Within r²SCAN+rVV10, the reaction Si-CH3 + H2S → Si-SH + CH4 of one molecule with one Si-CH3 bond in hydrogenated amorphous silicon carbide (SiC:H) with 42% H (modelled as Si40C44H60) (at one 1.85 Å bond picked for a low transition state, with the attacked Si bonded to 4 C, and the leaving C to 3 H and 1 Si at angles of 105°, 111° and 116° to the bond, in the product) (remark: the glass is a bond-switching model) is found to have an attacked-Si Bader charge of 2.73 e and an AIM charge on the sulfur atom from the reactant molecule of -0.65 e.
Within r²SCAN+rVV10, the reaction Si-O + NH3 → Si-NH2 + H-O of one molecule with one Si-O bond in a-TiSi2O6 (at one 1.64 Å bond picked for a low transition state, with the attacked Si bonded to 4 O, and the leaving O to 1 Si and 1 Ti at an angle of 140° to the bond, with the molecule beside it, before it reacts) (remark: a learned potential made the glass; other bonds change too) is found to have an attacked-Si Bader charge of 3.25 e, a partial charge (Bader) on the leaving O of -1.40 e, an AIM charge on the nitrogen atom from the reactant molecule of -1.25 e and a partial charge (Bader) on the transferred H of 0.44 e.
Within r²SCAN+rVV10, the reaction Si-N + H2S → Si-SH + H-N of one molecule with one Si-N bond in amorphous SiOCN (hydrogen content 11 at.%, cell composition Si40O40N18C10H14) (at one 1.75 Å bond picked for a low product, with the attacked Si bonded to 2 O and 2 N, and the leaving N to 3 Si at angles of 125° and 126° to the bond, before the molecule comes) (remark: the glass is a bond-switching model) is found to have an attacked-Si Bader charge of 3.18 e and a partial charge (Bader) on the leaving N of -2.29 e.
The reaction Si-O + CH3OH → Si-OCH3 + H-O of one molecule with one Si-O bond in amorphous La2Si2O7 (at one 1.66 Å bond picked as typical, with the attacked Si bonded to 4 O, and the leaving O to 2 Si at an angle of 118° to the bond, in the product) was studied in r²SCAN+rVV10 (remark: a learned potential made the glass; other bonds change too), where its attacked-Si Bader charge equals 3.21 e, its partial charge (Bader) on the leaving O equals -1.49 e, its AIM charge on the oxygen atom from the reactant molecule equals -1.38 e and its partial charge (Bader) on the transferred H equals 0.67 e.